Calculated properties

crystal & symmetry & functional & remark & result \\
\hline
Sc$_3$Al$_2$GaN$_6$ & P3m1 & r2SCAN meta-GGA & - & directional harmonic mean hole mass ⟨1/m$_h$*⟩⁻¹ 4.023 m₀ \\
SrTaNO$_2$ & P4mm & DFT (PBEsol) & - & directional harmonic mean hole mass ⟨1/m$_h$*⟩⁻¹ 0.474 m₀; G$_{VRH}$ 91.38 GPa; Hill-averaged Young's modulus 229.9 GPa; C$_{11}$ 381.4 GPa; C$_{12}$ 99.01 GPa \\
InAl$_4$Sb$_5$ & I$\bar{4}$m2 & r2SCAN meta-GGA & - & directional harmonic mean hole mass ⟨1/m$_h$*⟩⁻¹ 0.187 m₀ \\
MgCuP & P6$_3$mc & r2SCAN meta-GGA & - & directional harmonic mean hole mass ⟨1/m$_h$*⟩⁻¹ 0.281 m₀ \\
SnHfO$_3$ & R3m & v2-sregTM & - & directional harmonic mean hole mass ⟨1/m$_h$*⟩⁻¹ 0.884 m₀ \\
In2Sb2TeSe5 & Pm & PBEsol+D3 & - & directional harmonic mean hole mass ⟨1/m$_h$*⟩⁻¹ 0.345 m₀ \\
CaAl$_2$S$_4$ & I422 & mTASK & - & directional harmonic mean hole mass ⟨1/m$_h$*⟩⁻¹ 1.226 m₀ \\
ZrHfS3Se & P3m1 & rev-vdW-DF2 & - & directional harmonic mean hole mass ⟨1/m$_h$*⟩⁻¹ 0.299 m₀ \\
ScAsSe$_3$ & P2$_1$/m & r2SCAN meta-GGA & - & directional harmonic mean hole mass ⟨1/m$_h$*⟩⁻¹ 0.372 m₀ \\
BaAgAsSe$_3$ & P2$_1$/m & r2SCAN meta-GGA & doubtful: the gap is so narrow that the bands may be inverted & directional harmonic mean hole mass ⟨1/m$_h$*⟩⁻¹ 0.672 m₀ \\
ScBiV$_2$O$_8$ & I$\bar{4}$m2 & r2SCAN meta-GGA & - & directional harmonic mean hole mass ⟨1/m$_h$*⟩⁻¹ 1.139 m₀; Γ-point frequency of the computational cell's topmost phonon branch 913.3 cm^-1; ΔH$_{mix}$ relative to BiVO$_4$ (I41/amd) and ScVO$_4$ (I41/amd) 34.40 meV per atom \\
Rb$_5$LiSOTe & P4mm & r2SCAN meta-GGA & doubtful & directional harmonic mean hole mass ⟨1/m$_h$*⟩⁻¹ 2.160 m₀ \\
ZnCd$_5$S$_4$Te$_2$ & P1 & WC & doubtful & directional harmonic mean hole mass ⟨1/m$_h$*⟩⁻¹ 0.208 m₀ \\
CaSbO$_2$Cl & P2$_1$/m & r2SCAN+D3(BJ) & - & directional harmonic mean hole mass ⟨1/m$_h$*⟩⁻¹ 1.192 m₀ \\
Zn3Cd2HgTe6 & P3m1 & DFT (PBEsol) & - & directional harmonic mean hole mass ⟨1/m$_h$*⟩⁻¹ 0.117 m₀; G$_{VRH}$ 17.79 GPa; Hill-averaged Young's modulus 47.14 GPa; C$_{11}$ 71.08 GPa; C$_{12}$ 31.68 GPa \\
Be4Mg3Se2Te5 & R3m & AK13 & - & directional harmonic mean hole mass ⟨1/m$_h$*⟩⁻¹ 0.665 m₀ \\
pseudobrookite-type Sc$_2$TiO$_5$ & - & r2SCAN meta-GGA & - & directional harmonic mean hole mass ⟨1/m$_h$*⟩⁻¹ 1.423 m₀ \\
MgSc2SiO6 & R3 & r2SCAN+D3(BJ)-ATM & doubtful & directional harmonic mean hole mass ⟨1/m$_h$*⟩⁻¹ 2.062 m₀ \\
NaY$_2$AgSe$_4$ & P2/m & r2SCAN meta-GGA & doubtful & directional harmonic mean hole mass ⟨1/m$_h$*⟩⁻¹ 0.614 m₀ \\
Ge$_4$SnTe$_5$ & R$\bar{3}$m & HLE17 & - & directional harmonic mean hole mass ⟨1/m$_h$*⟩⁻¹ 0.075 m₀ \\
B$_6$N$_2$P$_2$SbAs & P1 & r2SCAN+SOC & - & directional harmonic mean hole mass ⟨1/m$_h$*⟩⁻¹ 0.437 m₀ \\
In$_2$SeS & Pmn2$_1$ & r2SCAN+D3(BJ) & - & directional harmonic mean hole mass ⟨1/m$_h$*⟩⁻¹ 0.409 m₀ \\
KNaCs2Se2 & P4mm & TASK & - & directional harmonic mean hole mass ⟨1/m$_h$*⟩⁻¹ 2.371 m₀; median ħω of optical transitions 7.670 eV \\
HfS$_{6}$TiZr & P312 & OFR2 & - & directional harmonic mean hole mass ⟨1/m$_h$*⟩⁻¹ 0.706 m₀ \\
CsNa2As & Fm-3m & AM05 & - & directional harmonic mean hole mass ⟨1/m$_h$*⟩⁻¹ 0.179 m₀; C$_{11}$ 38.47 GPa; C$_{12}$ 9.46 GPa; C$_{44}$ 0.17 GPa; G$_{VRH}$ 9.24 GPa \\
Mg$_3$BN$_3$ & P4/mmm & MN15-L & doubtful & directional harmonic mean hole mass ⟨1/m$_h$*⟩⁻¹ 0.887 m₀ \\
MgCdPb$_2$N$_4$ & I$\bar{4}$ & HSE06 hybrid DFT & doubtful: the gap is so narrow that the bands may be inverted & directional harmonic mean hole mass ⟨1/m$_h$*⟩⁻¹ 0.104 m₀ \\
Mg5ZnTeS2Se3 & P1 & OFR2 & - & directional harmonic mean hole mass ⟨1/m$_h$*⟩⁻¹ 0.673 m₀; ΔH$_{mix}$ relative to Mg$_5$ZnS$_3$Se$_3$ (R3) and Mg$_5$ZnTe$_3$Se$_3$ (R3) 1.114 meV per atom \\
Ba$_4$AsTe$_2$I & I4/mmm & DFT-LDA & - & directional harmonic mean hole mass ⟨1/m$_h$*⟩⁻¹ 0.451 m₀ \\
KNaLiVS$_4$ & I$\bar{4}$ & DFT (PBEsol) & - & directional harmonic mean hole mass ⟨1/m$_h$*⟩⁻¹ 1.121 m₀; G$_{VRH}$ 8.87 GPa; Hill-averaged Young's modulus 23.85 GPa; C$_{11}$ 52.98 GPa; C$_{12}$ 20.64 GPa \\
AgGaSe2O8 & C2/m & DFT (PBEsol) & doubtful & directional harmonic mean hole mass ⟨1/m$_h$*⟩⁻¹ 3.243 m₀ \\
AuAlS2 & Pccm & DFT-LDA & - & directional harmonic mean hole mass ⟨1/m$_h$*⟩⁻¹ 0.261 m₀ \\